formula  space group  system  theory  remark  result  expt.
yttrium germanide Y5Ge3  P63/mcm  (0001) face  r2SCAN+rVV10  -  vacuum work function 2.43 eV  -
radium ruthenium hydride Ra2RuH6  Fm-3m  -  r2SCAN+rVV10  -  volume 15.3 A^3/atom  -
scandium indium oxide ScInO  R-3m  -  r²SCAN  -  density 5.51 g/cc; E_hull (compound itself excluded from the hull) 102 meV/atom; N(EF) 0.44 per eV per atom  -
SrSiF  R-3m  -  r2SCAN+rVV10  -  bulk modulus B 67 GPa  -
cesium barium palladium sulfide Cs7BaPd12S16  Cm  -  r²SCAN  the magnetic order is undecided  net magnetization 0.02 μ_B/atom  -
technetium aluminum germanide Tc5Al4Ge6  I4  -  r²SCAN  -  net magnetization 0.00 μ_B/atom  -
Li4CdGe2Te2Se5  Cc  -  derived from HSE06, and from the study of doping limits (r2SCAN+rVV10, against HSE06's band edges)  -  energy difference between the n-type and p-type doping limits 0.55 eV  -
iridium vanadium oxide IrV2O6  P42/mnm  -  r²SCAN  -  E_f -2.06 eV per atom  -
bismuth scandium sulfide BiScS3  Pnma  -  r2SCAN+rVV10  -  volume 22.2 A^3/atom  -
manganese nitride MnN  F-43m  (110) face  r²SCAN  -  specific surface energy 1.41 J/m²  -
Ni2Cu2Zn3  I4/mmm  -  r²SCAN  -  density 8.85 g/cc; E_hull (compound itself excluded from the hull) 10 meV/atom; cohesive energy Ec 3.25 eV per atom; N(EF) 0.31 per eV per atom  -
wolframite-type NiMoO4  -  -  r²SCAN  -  density 5.77 g/cc; E_hull (compound itself excluded from the hull) -69 meV/atom; cohesive energy Ec 5.45 eV per atom  -
(H3O)2SnCl6·8H2O  P21/c  -  r2SCAN+rVV10  -  density 1.99 g/cc; E_hull (compound itself excluded from the hull) -6 meV/atom; cohesive energy Ec 3.43 eV per atom  -
W8Sb3As3Se16  P3  -  the study of doping limits (r2SCAN+rVV10, against HSE06's band edges)  -  n-type dopability limit below the conduction-band minimum (CBM) 0.15 eV  -
ZnAlAsS (11-20) surface  R3m  -  r²SCAN  -  ionization energy 5.74 eV  -
barium aluminum oxide BaAl2O4  R-3m  -  r2SCANh  -  E_f -3.26 eV per atom  BaAl2O4 (P63): formation enthalpy -2327.6 kJ/mol (298 K)